With r2SCAN, we obtain for lanthanum magnesium germanide (La3Mg4Ge4) [Immm] a bare Drude plasma energy of 2.36 eV, a smallest principal value of unscreened ħω_p of 2.19 eV, a lowest bulk plasmon energy of 13.17 eV, a solar absorptivity of the opaque material of 53 %, a visible light transmittance of a 10 nm film of 25 % and a hyperbolic bandwidth of 0.00 eV.

Calculations on strontium nickel rhodium germanide (Sr2NiRhGe2) [Ibam] with r2SCAN+rVV10 yield a bare Drude plasma energy of 3.00 eV, a smallest principal value of unscreened ħω_p of 2.70 eV, a lowest bulk plasmon energy of 12.09 eV, a localised surface plasmon Q factor (−ε_1/ε_2) for 633 nm light of 0.37, a solar absorptivity of the opaque material of 47 % and a visible light transmittance of a 10 nm film of 44 %.

With r2SCAN, we obtain for iron iridium germanide (Fe6IrGe) [P4/mmm] a bare Drude plasma energy of 4.82 eV, a lowest bulk plasmon energy of 16.42 eV, a localised surface plasmon Q factor (−ε_1/ε_2) for 633 nm light of 0.30, a solar absorptivity of the opaque material of 37 %, a visible light transmittance of a 10 nm film of 23 % and a hyperbolic bandwidth of 0.00 eV.

Calculations on gold antimonide (Au5Sb) [P4/mmm] with r2SCAN yield a bare Drude plasma energy of 5.93 eV, a smallest principal value of unscreened ħω_p of 5.71 eV, a lowest bulk plasmon energy of 12.08 eV, a localised surface plasmon Q factor (−ε_1/ε_2) for 633 nm light of 0.66, a solar absorptivity of the opaque material of 28 % and a visible light transmittance of a 10 nm film of 21 %.